Computed values

## gas-phase reaction Hf(CH3O)3Cp + Si(OH)2(OSiH3)2 → Hf(OSi(OH)(OSiH3)2)(CH3O)3 + CpH, second reactant: a molecular model of a geminal silanol; surface modeled: silica
transition-state theory with Eckart tunneling on r2SCAN-D4//ωB97X-D3(BJ) results
remark: not checked against measurements
base-10 logarithm of the limiting high-pressure rate constant k∞ in cm³ molecule⁻¹ s⁻¹ at 100 °C: -19.0
base-10 logarithm of the limiting high-pressure rate constant k∞ in cm³ molecule⁻¹ s⁻¹ at 200 °C: -18.8
base-10 logarithm of the limiting high-pressure rate constant k∞ in cm³ molecule⁻¹ s⁻¹ at 300 °C: -18.7
base-10 logarithm of the limiting high-pressure rate constant k∞ in cm³ molecule⁻¹ s⁻¹ at 400 °C: -18.6

## the gas-phase abstraction CrO2Cl2 + H → CrO2Cl + HCl
transition-state theory with Eckart tunneling on ωB97M-V//ωB97X-D3(BJ) results
remark: not checked against measurements
base-10 logarithm of the limiting high-pressure rate constant k∞ in cm³ molecule⁻¹ s⁻¹ at 100 °C: -13.0
base-10 logarithm of the limiting high-pressure rate constant k∞ in cm³ molecule⁻¹ s⁻¹ at 200 °C: -12.4
base-10 logarithm of the limiting high-pressure rate constant k∞ in cm³ molecule⁻¹ s⁻¹ at 300 °C: -12.0
base-10 logarithm of the limiting high-pressure rate constant k∞ in cm³ molecule⁻¹ s⁻¹ at 400 °C: -11.7

## the gas-phase ligand exchange BCl3 + SiH2I2 → BCl2I + SiH2ClI
transition-state theory with Eckart tunneling on PBE0-D3(BJ)//ωB97X-D3(BJ) results
remark: not checked against measurements
base-10 logarithm of the limiting high-pressure rate constant k∞ in cm³ molecule⁻¹ s⁻¹ at 100 °C: -30.5
base-10 logarithm of the limiting high-pressure rate constant k∞ in cm³ molecule⁻¹ s⁻¹ at 200 °C: -27.2
base-10 logarithm of the limiting high-pressure rate constant k∞ in cm³ molecule⁻¹ s⁻¹ at 300 °C: -25.0
base-10 logarithm of the limiting high-pressure rate constant k∞ in cm³ molecule⁻¹ s⁻¹ at 400 °C: -23.4

## RhH(acac)(NH2) formation from Rh(acac) and NH3 via gas-phase oxidative addition, acac: acetylacetonate
transition-state theory with Eckart tunneling on CCSD(T)//ωB97X-D3(BJ) results
remark: the same calculation in ωB97M-V missed its lab check on rates; a ground state's spin is unsure; needs a change of spin, so may be far slower; may be far slower at low pressure; its basis overbinds saddles with such heavy atoms, so the barrier is probably too low
log10 k_HPL (singlet pathway, T = 100 °C, k in cm³/molecule/s): -10.0
log10 k_HPL (singlet pathway, T = 200 °C, k in cm³/molecule/s): -10.8
log10 k_HPL (singlet pathway, T = 300 °C, k in cm³/molecule/s): -11.3
log10 k_HPL (singlet pathway, T = 400 °C, k in cm³/molecule/s): -11.6

## gas-phase ligand-exchange reaction Ga(CH3)3 + SiH3N(CH3)2 → Ga(N(CH3)2)(CH3)2 + SiH3CH3
transition-state theory with Eckart tunneling on r2SCAN-D4//ωB97X-D3(BJ) results
remark: not checked against measurements
base-10 logarithm of the limiting high-pressure rate constant k∞ in cm³ molecule⁻¹ s⁻¹ at 100 °C: -23.1
base-10 logarithm of the limiting high-pressure rate constant k∞ in cm³ molecule⁻¹ s⁻¹ at 200 °C: -21.7
base-10 logarithm of the limiting high-pressure rate constant k∞ in cm³ molecule⁻¹ s⁻¹ at 300 °C: -20.6
base-10 logarithm of the limiting high-pressure rate constant k∞ in cm³ molecule⁻¹ s⁻¹ at 400 °C: -19.9

## homogeneous gas reaction of MoO2Br2 with CO yielding MoOBr2 and CO2 by transfer of an oxygen atom
transition-state theory with Eckart tunneling on PW6B95-D3(BJ)//ωB97X-D3(BJ) results
remark: the same calculation in ωB97M-V missed its lab check on rates; needs a change of spin, so may be far slower
log10 k_HPL (singlet pathway, T = 100 °C, k in cm³/molecule/s): -29.9
log10 k_HPL (singlet pathway, T = 200 °C, k in cm³/molecule/s): -26.5
log10 k_HPL (singlet pathway, T = 300 °C, k in cm³/molecule/s): -24.2
log10 k_HPL (singlet pathway, T = 400 °C, k in cm³/molecule/s): -22.6

## the gas-phase silylation Ga(C2H5)3 + Si2H6 → Ga(C2H5)2(SiH3) + SiH3CH2CH3
transition-state theory with Eckart tunneling on r2SCAN-D4//ωB97X-D3(BJ) results
remark: not checked against measurements
base-10 logarithm of the limiting high-pressure rate constant k∞ in cm³ molecule⁻¹ s⁻¹ at 100 °C: -31.2
base-10 logarithm of the limiting high-pressure rate constant k∞ in cm³ molecule⁻¹ s⁻¹ at 200 °C: -27.8
base-10 logarithm of the limiting high-pressure rate constant k∞ in cm³ molecule⁻¹ s⁻¹ at 300 °C: -25.6
base-10 logarithm of the limiting high-pressure rate constant k∞ in cm³ molecule⁻¹ s⁻¹ at 400 °C: -24.0

## gas-phase reaction HfI4 + Si(OH)(NH2)3 → Hf(OSi(NH2)3)I3 + HI, second reactant: a molecular model of a silanol on nitride; surface modeled: silicon nitride
transition-state theory with Eckart tunneling on PW6B95-D3(BJ)//ωB97X-D3(BJ) results
remark: not checked against measurements; another of the model's groups binds in the highest saddle, which may lie too low; overstated, as the saddle lies below the reactants
base-10 logarithm of the limiting high-pressure rate constant k∞ in cm³ molecule⁻¹ s⁻¹ at 100 °C: -9.8
base-10 logarithm of the limiting high-pressure rate constant k∞ in cm³ molecule⁻¹ s⁻¹ at 200 °C: -10.8
base-10 logarithm of the limiting high-pressure rate constant k∞ in cm³ molecule⁻¹ s⁻¹ at 300 °C: -11.7
base-10 logarithm of the limiting high-pressure rate constant k∞ in cm³ molecule⁻¹ s⁻¹ at 400 °C: -12.4

## the gas-phase ligand exchange SiCl(CH3)3 + SiH3N(CH3)2 → SiCl(CH3)2(N(CH3)2) + SiH3CH3
transition-state theory with Eckart tunneling on ωB97M-V//ωB97X-D3(BJ) results
remark: not checked against measurements
base-10 logarithm of the limiting high-pressure rate constant k∞ in cm³ molecule⁻¹ s⁻¹ at 100 °C: -41.0
base-10 logarithm of the limiting high-pressure rate constant k∞ in cm³ molecule⁻¹ s⁻¹ at 200 °C: -35.9
base-10 logarithm of the limiting high-pressure rate constant k∞ in cm³ molecule⁻¹ s⁻¹ at 300 °C: -32.5
base-10 logarithm of the limiting high-pressure rate constant k∞ in cm³ molecule⁻¹ s⁻¹ at 400 °C: -30.1

## BCl2 + SiCl4 abstraction channel of the gas-phase BCl3 + SiCl3 reaction
transition-state theory with Eckart tunneling on PBE0-D3(BJ)//ωB97X-D3(BJ) results
base-10 logarithm of the limiting high-pressure rate constant k∞ in cm³ molecule⁻¹ s⁻¹ at 100 °C: -22.3
base-10 logarithm of the limiting high-pressure rate constant k∞ in cm³ molecule⁻¹ s⁻¹ at 200 °C: -20.7
base-10 logarithm of the limiting high-pressure rate constant k∞ in cm³ molecule⁻¹ s⁻¹ at 300 °C: -19.6
base-10 logarithm of the limiting high-pressure rate constant k∞ in cm³ molecule⁻¹ s⁻¹ at 400 °C: -18.8

## the gas-phase reaction MoO2Br2 + SiH3OH → MoO(OSiH3)(OH)Br2, second reactant: a molecular model of a lone silanol, in its smallest model; surface modeled: silica
transition-state theory with Eckart tunneling on PW6B95-D3(BJ)//ωB97X-D3(BJ) results
remark: not checked against measurements
base-10 logarithm of the limiting high-pressure rate constant k∞ in cm³ molecule⁻¹ s⁻¹ at 100 °C: -23.3
base-10 logarithm of the limiting high-pressure rate constant k∞ in cm³ molecule⁻¹ s⁻¹ at 200 °C: -21.7
base-10 logarithm of the limiting high-pressure rate constant k∞ in cm³ molecule⁻¹ s⁻¹ at 300 °C: -20.6
base-10 logarithm of the limiting high-pressure rate constant k∞ in cm³ molecule⁻¹ s⁻¹ at 400 °C: -19.7

## the gas-phase oxidative addition CuI + SiH2Cl2 → Cu(SiH2Cl)ClI
transition-state theory with Eckart tunneling on CCSD(T)//ωB97X-D3(BJ) results
remark: the same calculation in ωB97M-V missed its lab check on rates; a large T1 diagnostic; needs a change of spin, so may be far slower; may be far slower at low pressure; a path in another spin may be far faster; its basis overbinds saddles with such heavy atoms, so the barrier is probably too low
decadic logarithm of the infinite-pressure rate coefficient in cm³ s⁻¹ molecule⁻¹ for the triplet route at 100 °C: -43.5
decadic logarithm of the infinite-pressure rate coefficient in cm³ s⁻¹ molecule⁻¹ for the triplet route at 200 °C: -37.0
decadic logarithm of the infinite-pressure rate coefficient in cm³ s⁻¹ molecule⁻¹ for the triplet route at 300 °C: -32.7
decadic logarithm of the infinite-pressure rate coefficient in cm³ s⁻¹ molecule⁻¹ for the triplet route at 400 °C: -29.7

## gas-phase silylation Ni(acac)2 + Si2H6 → Ni(SiH3)(acac) + SiH3OC(CH3)(CHC(CH3)(O)), acac: acetylacetonate
transition-state theory with Eckart tunneling on r2SCAN-D4//ωB97X-D3(BJ) results
remark: not checked against measurements; a ground state's spin is unsure
base-10 logarithm of the limiting high-pressure rate constant k∞ in cm³ molecule⁻¹ s⁻¹ at 100 °C: -26.8
base-10 logarithm of the limiting high-pressure rate constant k∞ in cm³ molecule⁻¹ s⁻¹ at 200 °C: -24.4
base-10 logarithm of the limiting high-pressure rate constant k∞ in cm³ molecule⁻¹ s⁻¹ at 300 °C: -22.9
base-10 logarithm of the limiting high-pressure rate constant k∞ in cm³ molecule⁻¹ s⁻¹ at 400 °C: -21.8

## gas-phase ligand exchange Rh(MeCp)(chd) + AlH3 → RhH(chd) + AlH2(MeCp), chd: 1,3-cyclohexadiene
transition-state theory with Eckart tunneling on ωB97M-V//ωB97X-D3(BJ) results
remark: not checked against measurements; in ωB97M-V at 300 °C it's limited by the products' separation, so only an upper bound; one step's saddle wasn't found in DFT
base-10 logarithm of the limiting high-pressure rate constant k∞ in cm³ molecule⁻¹ s⁻¹ at 100 °C: -27.3
base-10 logarithm of the limiting high-pressure rate constant k∞ in cm³ molecule⁻¹ s⁻¹ at 200 °C: -22.9
base-10 logarithm of the limiting high-pressure rate constant k∞ in cm³ molecule⁻¹ s⁻¹ at 300 °C: -20.0
base-10 logarithm of the limiting high-pressure rate constant k∞ in cm³ molecule⁻¹ s⁻¹ at 400 °C: -17.9

## the gas-phase reaction SiCl3(CH2CH2CH3) + HOSiH2OSiH2OH → SiCl2(CH2CH2CH3)(OSiH2OSiH2OH) + HCl, second reactant: a molecular model of a pair of neighbouring silanols; surface modeled: silica
transition-state theory with Eckart tunneling on PW6B95-D3(BJ)//ωB97X-D3(BJ) results
remark: not checked against measurements; a proton relay through the neighboring OH wasn't searched, and can be far lower; part of the path wasn't followed, so the barrier may be higher
base-10 logarithm of the limiting high-pressure rate constant k∞ in cm³ molecule⁻¹ s⁻¹ at 100 °C: -24.2
base-10 logarithm of the limiting high-pressure rate constant k∞ in cm³ molecule⁻¹ s⁻¹ at 200 °C: -22.6
base-10 logarithm of the limiting high-pressure rate constant k∞ in cm³ molecule⁻¹ s⁻¹ at 300 °C: -21.6
base-10 logarithm of the limiting high-pressure rate constant k∞ in cm³ molecule⁻¹ s⁻¹ at 400 °C: -20.8

## gas-phase formation of WO(NH2NH)Cl3 and HCl from WOCl4 and N2H4 by protonolysis
transition-state theory with Eckart tunneling on PBE0-D3(BJ)//ωB97X-D3(BJ) results
remark: the same calculation in ωB97M-V missed its lab check on rates; overstated, as the saddle lies below the reactants
base-10 logarithm of the limiting high-pressure rate constant k∞ in cm³ molecule⁻¹ s⁻¹ at 100 °C: -13.0
base-10 logarithm of the limiting high-pressure rate constant k∞ in cm³ molecule⁻¹ s⁻¹ at 200 °C: -13.4
base-10 logarithm of the limiting high-pressure rate constant k∞ in cm³ molecule⁻¹ s⁻¹ at 300 °C: -13.6
base-10 logarithm of the limiting high-pressure rate constant k∞ in cm³ molecule⁻¹ s⁻¹ at 400 °C: -13.7

## gas-phase reaction CH3CH2OH + Si(O)(OSiH3)3 → CH2CH2OH + Si(OH)(OSiH3)3, second reactant: a molecular model of a non-bridging oxygen, which is an Si-O radical; surface modeled: silica
transition-state theory with Eckart tunneling on PW6B95-D3(BJ)//ωB97X-D3(BJ) results
remark: not checked against measurements; overstated, as the saddle lies below the reactants
base-10 logarithm of the limiting high-pressure rate constant k∞ in cm³ molecule⁻¹ s⁻¹ at 100 °C: -13.2
base-10 logarithm of the limiting high-pressure rate constant k∞ in cm³ molecule⁻¹ s⁻¹ at 200 °C: -13.9
base-10 logarithm of the limiting high-pressure rate constant k∞ in cm³ molecule⁻¹ s⁻¹ at 300 °C: -14.3
base-10 logarithm of the limiting high-pressure rate constant k∞ in cm³ molecule⁻¹ s⁻¹ at 400 °C: -14.5

## the gas-phase reaction Si(CH3)2(N(CH3)2)2 + cyclo[NHSiH2NHSiH2] → Si(CH3)2(N(CH3)2)(NHSiH2NHSiH2N(CH3)2), second reactant: a molecular model of a silazane ring of two Si; surface modeled: silicon nitride
transition-state theory with Eckart tunneling on ωB97M-V//ωB97X-D3(BJ) results
remark: not checked against measurements; a structure keeps a stray imaginary mode
base-10 logarithm of the limiting high-pressure rate constant k∞ in cm³ molecule⁻¹ s⁻¹ at 100 °C: -23.7
base-10 logarithm of the limiting high-pressure rate constant k∞ in cm³ molecule⁻¹ s⁻¹ at 200 °C: -22.3
base-10 logarithm of the limiting high-pressure rate constant k∞ in cm³ molecule⁻¹ s⁻¹ at 300 °C: -21.3
base-10 logarithm of the limiting high-pressure rate constant k∞ in cm³ molecule⁻¹ s⁻¹ at 400 °C: -20.6

## the gas-phase silylation SiH2I2 + SiH4 → SiH3SiH2I + HI
transition-state theory with Eckart tunneling on CCSD(T)//ωB97X-D3(BJ) results
remark: not checked against measurements; its basis overbinds saddles with such heavy atoms, so the barrier is probably too low
base-10 logarithm of the limiting high-pressure rate constant k∞ in cm³ molecule⁻¹ s⁻¹ at 100 °C: -42.1
base-10 logarithm of the limiting high-pressure rate constant k∞ in cm³ molecule⁻¹ s⁻¹ at 200 °C: -35.8
base-10 logarithm of the limiting high-pressure rate constant k∞ in cm³ molecule⁻¹ s⁻¹ at 300 °C: -31.7
base-10 logarithm of the limiting high-pressure rate constant k∞ in cm³ molecule⁻¹ s⁻¹ at 400 °C: -28.8

## gas-phase silylation reaction Nb(CH3)3Cl2 + SiH4 → Nb(SiH3)(CH3)2Cl2 + CH4
transition-state theory with Eckart tunneling on CCSD(T)//ωB97X-D3(BJ) results
remark: not checked against measurements; its basis overbinds saddles with such heavy atoms, so the barrier is probably too low
base-10 logarithm of the limiting high-pressure rate constant k∞ in cm³ molecule⁻¹ s⁻¹ at 100 °C: -28.3
base-10 logarithm of the limiting high-pressure rate constant k∞ in cm³ molecule⁻¹ s⁻¹ at 200 °C: -25.2
base-10 logarithm of the limiting high-pressure rate constant k∞ in cm³ molecule⁻¹ s⁻¹ at 300 °C: -23.2
base-10 logarithm of the limiting high-pressure rate constant k∞ in cm³ molecule⁻¹ s⁻¹ at 400 °C: -21.6

## vapor-phase conversion of SiBr4 and AlH(CH3)2 into SiHBr3 and Al(CH3)2Br by exchange of ligands
transition-state theory with Eckart tunneling on ωB97M-V//ωB97X-D3(BJ) results
remark: not checked against measurements; overstated, as the saddle lies below the reactants
base-10 logarithm of the limiting high-pressure rate constant k∞ in cm³ molecule⁻¹ s⁻¹ at 100 °C: -14.9
base-10 logarithm of the limiting high-pressure rate constant k∞ in cm³ molecule⁻¹ s⁻¹ at 200 °C: -14.9
base-10 logarithm of the limiting high-pressure rate constant k∞ in cm³ molecule⁻¹ s⁻¹ at 300 °C: -14.9
base-10 logarithm of the limiting high-pressure rate constant k∞ in cm³ molecule⁻¹ s⁻¹ at 400 °C: -14.9

## gas-phase silylation reaction PtCl2(CO)2 + SiH2Cl2 → Pt(SiHCl2)Cl(CO)2 + HCl
transition-state theory with Eckart tunneling on r2SCAN-D4//ωB97X-D3(BJ) results
remark: not checked against measurements; a lower saddle may exist
base-10 logarithm of the limiting high-pressure rate constant k∞ in cm³ molecule⁻¹ s⁻¹ at 100 °C: -30.7
base-10 logarithm of the limiting high-pressure rate constant k∞ in cm³ molecule⁻¹ s⁻¹ at 200 °C: -27.4
base-10 logarithm of the limiting high-pressure rate constant k∞ in cm³ molecule⁻¹ s⁻¹ at 300 °C: -25.2
base-10 logarithm of the limiting high-pressure rate constant k∞ in cm³ molecule⁻¹ s⁻¹ at 400 °C: -23.7

## the gas-phase oxidative addition Mo(CO)5 + Si2H6 → Mo(SiH3)2(CO)5
transition-state theory with Eckart tunneling on PBE0-D3(BJ)//ωB97X-D3(BJ) (ωB97X-V for some structures) results
remark: the same calculation in ωB97M-V missed its lab check on rates; overstated, as the saddle lies below the reactants; may be far slower at low pressure
base-10 logarithm of the limiting high-pressure rate constant k∞ in cm³ molecule⁻¹ s⁻¹ at 100 °C: -11.9
base-10 logarithm of the limiting high-pressure rate constant k∞ in cm³ molecule⁻¹ s⁻¹ at 200 °C: -12.4
base-10 logarithm of the limiting high-pressure rate constant k∞ in cm³ molecule⁻¹ s⁻¹ at 300 °C: -12.6
base-10 logarithm of the limiting high-pressure rate constant k∞ in cm³ molecule⁻¹ s⁻¹ at 400 °C: -12.8

## gas-phase protolysis Ru(EtCp)2 + HCOOH → Ru(EtCp)(HCOO) + EtCpH, EtCpH: 1-ethylcyclopentadiene
transition-state theory with Eckart tunneling on PW6B95-D3(BJ)//ωB97X-D3(BJ) results
remark: the same calculation in ωB97M-V missed its lab check on rates
base-10 logarithm of the limiting high-pressure rate constant k∞ in cm³ molecule⁻¹ s⁻¹ at 100 °C: -38.1
base-10 logarithm of the limiting high-pressure rate constant k∞ in cm³ molecule⁻¹ s⁻¹ at 200 °C: -33.1
base-10 logarithm of the limiting high-pressure rate constant k∞ in cm³ molecule⁻¹ s⁻¹ at 300 °C: -29.9
base-10 logarithm of the limiting high-pressure rate constant k∞ in cm³ molecule⁻¹ s⁻¹ at 400 °C: -27.6

## gas-phase reaction CH3C(O)OH + Si(OCH3)(OSiH3)3 → CH3OH + Si(OSiH3)3(OC(O)(CH3)), second reactant: a molecular model of a methoxy group; surface modeled: silica
transition-state theory with Eckart tunneling on PW6B95-D3(BJ)//ωB97X-D3(BJ) results
remark: not checked against measurements
base-10 logarithm of the limiting high-pressure rate constant k∞ in cm³ molecule⁻¹ s⁻¹ at 100 °C: -21.5
base-10 logarithm of the limiting high-pressure rate constant k∞ in cm³ molecule⁻¹ s⁻¹ at 200 °C: -20.6
base-10 logarithm of the limiting high-pressure rate constant k∞ in cm³ molecule⁻¹ s⁻¹ at 300 °C: -20.0
base-10 logarithm of the limiting high-pressure rate constant k∞ in cm³ molecule⁻¹ s⁻¹ at 400 °C: -19.5

## gas-phase protolysis Pt(MeCp)(CH3)3 + N2H4 → Pt(NH2NH)(CH3)3 + MeCpH, MeCpH: 1-methylcyclopentadiene
transition-state theory with Eckart tunneling on PBE0-D3(BJ)//ωB97X-D3(BJ) results
remark: the same calculation in ωB97M-V missed its lab check on rates
base-10 logarithm of the limiting high-pressure rate constant k∞ in cm³ molecule⁻¹ s⁻¹ at 100 °C: -29.2
base-10 logarithm of the limiting high-pressure rate constant k∞ in cm³ molecule⁻¹ s⁻¹ at 200 °C: -26.2
base-10 logarithm of the limiting high-pressure rate constant k∞ in cm³ molecule⁻¹ s⁻¹ at 300 °C: -24.3
base-10 logarithm of the limiting high-pressure rate constant k∞ in cm³ molecule⁻¹ s⁻¹ at 400 °C: -22.9

## vapor-phase conversion of MoBr4 and AlH3 into MoHBr3 and AlH2Br by exchange of ligands
transition-state theory with Eckart tunneling on r2SCAN-D4//ωB97X-D3(BJ) results
remark: not checked against measurements; in ωB97M-V at 300 °C it's limited by collisions, so only an upper bound; part of the path wasn't followed, so the barrier may be higher; overstated, as the saddle lies below the reactants
base-10 logarithm of the limiting high-pressure rate constant k∞ in cm³ molecule⁻¹ s⁻¹ at 100 °C: -9.4
base-10 logarithm of the limiting high-pressure rate constant k∞ in cm³ molecule⁻¹ s⁻¹ at 200 °C: -9.3
base-10 logarithm of the limiting high-pressure rate constant k∞ in cm³ molecule⁻¹ s⁻¹ at 300 °C: -9.4
base-10 logarithm of the limiting high-pressure rate constant k∞ in cm³ molecule⁻¹ s⁻¹ at 400 °C: -9.6

## the gas-phase reaction Ru(C2H5)Cp(CO) + Si(CH3)(OSiH3)3 → Ru(Si(OSiH3)3)(C2H5)(CH3)Cp(CO), second reactant: a molecular model of a methyl; surface modeled: a low-k organosilicate
transition-state theory with Eckart tunneling on PBE0-D3(BJ)//ωB97X-D3(BJ) results
remark: not checked against measurements; another of the model's groups binds in the highest saddle, which may lie too low; part of the path wasn't followed, so the barrier may be higher
base-10 logarithm of the limiting high-pressure rate constant k∞ in cm³ molecule⁻¹ s⁻¹ at 100 °C: -26.9
base-10 logarithm of the limiting high-pressure rate constant k∞ in cm³ molecule⁻¹ s⁻¹ at 200 °C: -24.9
base-10 logarithm of the limiting high-pressure rate constant k∞ in cm³ molecule⁻¹ s⁻¹ at 300 °C: -23.5
base-10 logarithm of the limiting high-pressure rate constant k∞ in cm³ molecule⁻¹ s⁻¹ at 400 °C: -22.5

## the gas-phase ligand exchange RhCl(CO)2 + BH3 → RhH(CO)2 + BH2Cl
transition-state theory with Eckart tunneling on CCSD(T)//ωB97X-D3(BJ) results
remark: not checked against measurements; in ωB97M-V at 300 °C it's limited by collisions, so only an upper bound; overstated, as the saddle lies below the reactants; the pair may be trapped as a complex; its basis overbinds saddles with such heavy atoms, so the barrier is probably too low
base-10 logarithm of the limiting high-pressure rate constant k∞ in cm³ molecule⁻¹ s⁻¹ at 100 °C: -9.2
base-10 logarithm of the limiting high-pressure rate constant k∞ in cm³ molecule⁻¹ s⁻¹ at 200 °C: -9.2
base-10 logarithm of the limiting high-pressure rate constant k∞ in cm³ molecule⁻¹ s⁻¹ at 300 °C: -9.1
base-10 logarithm of the limiting high-pressure rate constant k∞ in cm³ molecule⁻¹ s⁻¹ at 400 °C: -9.1

## gas-phase abstraction Sc(MeCp)3 + H → Sc(cyclo[C(CH2)CHCHCHCH])(MeCp)2 + H2
transition-state theory with Eckart tunneling on PW6B95-D3(BJ)//ωB97X-D3(BJ) results
remark: not checked against measurements
base-10 logarithm of the limiting high-pressure rate constant k∞ in cm³ molecule⁻¹ s⁻¹ at 100 °C: -12.5
base-10 logarithm of the limiting high-pressure rate constant k∞ in cm³ molecule⁻¹ s⁻¹ at 200 °C: -12.2
base-10 logarithm of the limiting high-pressure rate constant k∞ in cm³ molecule⁻¹ s⁻¹ at 300 °C: -11.9
base-10 logarithm of the limiting high-pressure rate constant k∞ in cm³ molecule⁻¹ s⁻¹ at 400 °C: -11.7

## vapor-phase conversion of W(CO)5 into W(SiH2Cl)Cl(CO)5 via SiH2Cl2 oxidative addition
transition-state theory with Eckart tunneling on r2SCAN-D4//ωB97X-D3(BJ) (ωB97X-V for some structures) results
remark: the same calculation in ωB97M-V missed its lab check on rates; overstated, as the saddle lies below the reactants; may be far slower at low pressure
base-10 logarithm of the limiting high-pressure rate constant k∞ in cm³ molecule⁻¹ s⁻¹ at 100 °C: -15.5
base-10 logarithm of the limiting high-pressure rate constant k∞ in cm³ molecule⁻¹ s⁻¹ at 200 °C: -15.4
base-10 logarithm of the limiting high-pressure rate constant k∞ in cm³ molecule⁻¹ s⁻¹ at 300 °C: -15.3
base-10 logarithm of the limiting high-pressure rate constant k∞ in cm³ molecule⁻¹ s⁻¹ at 400 °C: -15.2

## vapor-phase conversion of SiH2I2 and Zn(C2H5)2 into SiH2ICH2CH3 and Zn(C2H5)I by exchange of ligands
transition-state theory with Eckart tunneling on r2SCAN-D4//ωB97X-D3(BJ) results
remark: not checked against measurements
base-10 logarithm of the limiting high-pressure rate constant k∞ in cm³ molecule⁻¹ s⁻¹ at 100 °C: -23.8
base-10 logarithm of the limiting high-pressure rate constant k∞ in cm³ molecule⁻¹ s⁻¹ at 200 °C: -22.1
base-10 logarithm of the limiting high-pressure rate constant k∞ in cm³ molecule⁻¹ s⁻¹ at 300 °C: -21.0
base-10 logarithm of the limiting high-pressure rate constant k∞ in cm³ molecule⁻¹ s⁻¹ at 400 °C: -20.3